* ordered GaSe0.5S0.5 [P-3m1]: r2SCAN+rVV10 EFG V_zz (Se) -6.58 ×10²¹ V/m², EFG asymmetry parameter η at the Se site 0.00, EFG V_zz (S) -7.35 ×10²¹ V/m², EFG asymmetry parameter η at the S site 0.00, S quadrupolar coupling constant C_Q (absolute value) 12.3 MHz, highest S NQR frequency 6.17 MHz
* SrAg2GeSe2S2 [C2]: r²SCAN EFG V_zz (S) 12.8 ×10²¹ V/m², EFG asymmetry parameter η at the S site 0.55, S quadrupolar coupling constant C_Q (absolute value) 21.4 MHz, highest S NQR frequency 11.2 MHz